## monoclinic Ba2BiTaO6
GGA-PBEsol results
cell parameter a: 10.40 Å
cell length b: 6.009 Å
c: 6.088 Å
crystallographic density D_x: 8.128 g/cm^3
mean nearest-neighbour distance: 2.160 Å
lattice angle β of the conventional cell: 125.2 deg

## In4Te2SeS [#42]
GGA-PBEsol results
cell parameter a: 6.894 Å
cell length b: 11.40 Å
c: 11.51 Å
crystallographic density D_x: 6.062 g/cm^3
mean nearest-neighbour distance: 2.825 Å
shortest center-to-vertex distance in the In coordination polyhedron: 2.500 Å

## Mg2Mn3AlSe8 [#166], +1% (11-20) biaxial strain
GGA-PBEsol results
cell parameter a: 7.601 Å
c: 18.74 Å
crystallographic density D_x: 4.680 g/cm^3
mean nearest-neighbour distance: 2.552 Å
shortest center-to-vertex distance in the Mn coordination polyhedron: 2.551 Å
maximum first-shell bond length around manganese: 2.568 Å

## PtNi3Ge2Si2 [Pm], +2% uniaxial strain along [001]
GGA-PBEsol results
cell parameter a: 5.298 Å
cell length b: 3.429 Å
c: 5.900 Å
crystallographic density D_x: 8.872 g/cm^3
mean nearest-neighbour distance: 2.329 Å
shortest center-to-vertex distance in the Ni coordination polyhedron: 2.295 Å